adsorbed N2 on Rh(111) with preadsorbed O at 9.9 atoms/nm², periodic surface cell of 1.01 square nanometres by r2SCAN+rVV10//rev-vdW-DF2 (remark: the same calculation in rev-vdW-DF2 missed its lab check on clean surfaces; the search may have missed a lower arrangement of the layer; the slab's lower magnetic state isn't used) => adsorption energy (negative if bound) -0.17 eV
Ni(EtCp)2 adsorbed on Si-terminated NiSi2(111) by optB88-vdW//rev-vdW-DF2 (remark: the same calculation in rev-vdW-DF2 missed its lab check) => adsorption energy (negative if bound) -1.65 eV, formation energy (against Ni(s), CH4(g) and H2(g)) 13.41 eV
adsorbed N2 on Mo(110) with preadsorbed NH at 7.1 per nm², periodic surface cell of 1.12 square nanometres by optB88-vdW//rev-vdW-DF2 (remark: the same calculation in rev-vdW-DF2 missed its lab check on clean surfaces; the layer has a lower arrangement that the search missed; the search may have missed a lower arrangement of the layer) => adsorption energy (negative if bound) -0.95 eV, change in adsorption energy from the clean surface (positive if weaker) 0.55 eV
InMe3 adsorbed on Si(111), with one H on each top Si atom, coverage 0.87 per nm², intact by ωB97M-V//r2SCAN+rVV10 (remark: not checked against measurements) => adsorption energy (negative if bound) -0.44 eV
RuCpEt(CO)2 adsorbed on bare Cu(111), molecular adsorption, coverage 1.14 nm⁻² by vdW-DF2 (remark: the same calculation in r2SCAN+rVV10 missed its lab check) => adsorption energy (negative if bound) -0.58 eV
GeH4 adsorbed on bare bixbyite In2O3(111), coverage 0.56 per nm², intact by r2SCAN+rVV10 (remark: not checked against measurements; at best metastable, as a reacted form is lower in r2SCAN+rVV10) => adsorption energy (negative if bound) -0.47 eV
1,3-dimethylimidazol-2-ylidene adsorbed on bare θ-TaN(0001), ending in Ta, molecular adsorption, coverage 1.12 nm⁻² by r2SCAN+rVV10 (remark: this method missed its lab check; the surface is metastable, as it has a lower form) => adsorption energy (negative if bound) -5.22 eV
NH3 adsorbed on GaN(0001), with H on three in four of the top Ga atoms, coverage 0.95 per nm², intact by r2SCAN+rVV10 (remark: not checked against measurements; the slab has an unscreened polarization field) => adsorption energy (negative if bound) -2.01 eV
EtSH adsorbed on β-Si3N4(0001) with 6.0 F and 6.0 NH per nm², molecular adsorption, coverage 0.67 nm⁻² by RPA+rSE@PBEsol//r2SCAN+rVV10 (remark: not checked against measurements) => adsorption energy (negative if bound) -0.43 eV
SiCl4* on m-ZrO2(001) fluorinated with 7.5 bridging F per nm², molecular adsorption, coverage 0.93 nm⁻² by r2SCAN+rVV10 (remark: not checked against measurements; at best metastable, as a reacted form is lower in r2SCAN+rVV10) => adsorption energy (negative if bound) -0.55 eV
HN(CH3)2 adsorbate on CoSi2(111), Si-terminated by rev-vdW-DF2 (remark: this method missed its lab check) => adsorption energy (negative if bound) -1.24 eV, formation energy (against CH4(g), NH3(g) and H2(g)) 0.65 eV
atomic fluorine adsorbed on tungsten (110) by r2SCAN+rVV10//rev-vdW-DF2 (remark: the same calculation in rev-vdW-DF2 missed its lab check) => adsorption energy (negative if bound) -5.00 eV, formation energy (against HF(g) and H2(g)) -1.33 eV
SiH2(NMe2)2 adsorbed on amorphous HfO2 with 6.7 OH per nm², coverage 0.84 per nm², intact by r2SCAN+rVV10 (remark: not checked against measurements; one small patch, and a learned potential made the glass) => adsorption energy (negative if bound) -1.14 eV
Ru(acac)3* on Ru(0001) with 13.2 Al* per nm², 1.59 nm² cell, acac: acetylacetonate by RPBE//rev-vdW-DF2 (remark: the same calculation in rev-vdW-DF2 missed its lab check on clean surfaces; the search may have missed a lower arrangement of the layer) => adsorption energy (negative if bound) 0.32 eV
atomic Cl adsorbed on hydroxylated MgO(111), with 13.1 bridging OH per nm², coverage 1.09 per nm² by r2SCAN+rVV10 (remark: not checked against measurements; the gap nearly closes, so it's sensitive to the cell and method) => adsorption energy (negative if bound) -1.36 eV, adsorption energy (against half a free Cl2 molecule) -0.05 eV
adsorbed C2H2 on Ir(111) with preadsorbed Zn at 15.5 atoms/nm², periodic surface cell of 1.03 square nanometres by RPBE//rev-vdW-DF2 (remark: the same calculation in rev-vdW-DF2 missed its lab check on clean surfaces) => adsorption energy (negative if bound) -0.07 eV, change in adsorption energy from the clean surface (positive if weaker) 2.24 eV
SiH2(NMe2)2 adsorbed on amorphous SiO2 with 4.1 OH per nm², molecular adsorption, coverage 0.69 nm⁻² by RPBE-D3//r2SCAN+rVV10 (remark: the same calculation in r2SCAN+rVV10 missed its lab check; one small patch, and a learned potential made the glass; the surface is metastable, as it has a lower form) => adsorption energy (negative if bound) -1.01 eV
Hf(NMe2)4 adsorbed on hydroxylated hexagonal La2O3(0001), with 10.0 OH per nm², coverage 0.83 per nm², intact by RPBE-D3//r2SCAN+rVV10 (remark: not checked against measurements; one of several forms of this termination; the surface is metastable, as it has a lower form) => adsorption energy (negative if bound) -1.93 eV
H2O/H:4H-SiC(0001), with each top-layer Si bonded to a single H, molecular adsorption, coverage 1.02 nm⁻² by RPA+rSE@PBEsol//r2SCAN+rVV10 (remark: not checked against measurements) => adsorption energy (negative if bound) -0.09 eV
AlCl3 on clean tetragonal SrTiO3(001) with an outermost TiO2 layer, molecular adsorption, coverage 0.83 nm⁻² by ωB97M-V//r2SCAN+rVV10 (remark: not checked against measurements; partly dissociated, with a bond stretched by over 18%; the real surface's reconstruction is left out; counts from the monomer, though the vapour can be largely dimers) => adsorption energy (negative if bound) -4.16 eV
SiH4 adsorbed at the bare (100) facet of TaC, molecular adsorption, coverage 0.78 nm⁻² by r2SCAN+rVV10 (remark: this method missed its lab check) => adsorption energy (negative if bound) -1.17 eV
adsorbed SiF3I on Si-terminated tetragonal MoSi2(112) by optB88-vdW//rev-vdW-DF2 (remark: the same calculation in rev-vdW-DF2 missed its lab check) => adsorption energy (negative if bound) -0.46 eV, formation energy (against HF(g), SiH4(g), HI(g) and H2(g)) -5.06 eV
HF adsorbed on Si-terminated C54-TiSi2(111) by r2SCAN+rVV10//rev-vdW-DF2 (remark: the same calculation in rev-vdW-DF2 missed its lab check) => adsorption energy (negative if bound) -0.23 eV
AlMe3 adsorbed on hydroxylated bixbyite Y2O3(111), with 3.1 bridging OH per nm², molecular adsorption, coverage 0.52 nm⁻² by RPBE-D3//r2SCAN+rVV10 (remark: not checked against measurements; counts from the monomer, though the vapour can be largely dimers) => adsorption energy (negative if bound) -2.34 eV